γ-P3N5 (space group Imm2), -2% uniaxial strain along [100]
functional: SCAN+rVV10
theoretical E_g: 3.23 eV
measured: P3N5 (amorphous): optical gap 5.1 eV (film, approximate value)